Calculated properties

With DFT-HSE06, we obtain for the point defect N_O (2-fold site) in nickel vanadium oxide NiV₂O₆ (space group Amm2, No. 38) (N doping level: 4.17%) a calculated energy of the lowest unoccupied state relative to the highest occupied state of 1.591 eV, a net spin magnetisation per cell of 9 μ_B and a largest atomic spin magnetic moment of 1.755 μ_B.
Calculations on a neutral Te-on-Ge antisite in PtGeTe (space group Pca21) (24-atom cell) with DFT-HSE06 yield a calculated energy of the lowest unoccupied state relative to the highest occupied state of 0.000 eV.
With DD-r2SCANH, we obtain for the point defect Er_Y in Y₂C₃N₆ (space group C2/m, No. 12) (Er doping level: 25%) a calculated energy of the lowest unoccupied state relative to the highest occupied state of 4.332 eV, a net spin magnetisation per cell of 3 μ_B and a largest atomic spin magnetic moment of 2.987 μ_B.
With DFT-HSE06, we obtain for the neutral point defect Oᵢ in Nb₈AsP₇ (space group P1, No. 1) (32-atom supercell) a calculated energy of the lowest unoccupied state relative to the highest occupied state of 0.000 eV.